SevenNet-0 (machine-learned potential) predicts that Mn₂Cu₉Sb in #123 has an E_form of 0.11 eV/atom.